At the DFT (r2SCAN) level, an O atom (bonded to 2 In and 1 Zn; 3.25 Å from the defect) at an O vacancy (charge 0; the missing O was bonded to 2 Ga and 1 Zn; nearest metals Zn at 1.5 Å, Ga at 1.5 Å, Ga at 2.6 Å, In at 3.3 Å and In at 3.8 Å) in a-InGaZnO$_{4}$ (low density, 5.24 g/cc) (remark: not checked against measurements; a learned potential made the glass; includes a lasting rearrangement of the glass; with the core hole its sign may differ) shows an initial-state O 1s core-level binding energy shift relative to the O average in the defect-free film of -0.66 eV and an O 1s binding energy shift in the initial-state approximation, relative to the same atom without the defect of -0.05 eV.